SrCaPdO<sub>3</sub> (Imm2)
functional: HSE06
calculated band-gap energy: 2.16 eV